Task: estimate the PET-OMat-S (machine-learned potential) result for In3Al3As2Sb4 [Cm].
Answer: energy of formation -0.15 eV/atom